* Ir7Rh2 (space group P-31m), (11-20) surface, 7.0 Å film: vdW-DF2 (remark: doubtful: it includes the strain energy of another functional's geometry) specific surface energy 2.17 J/m²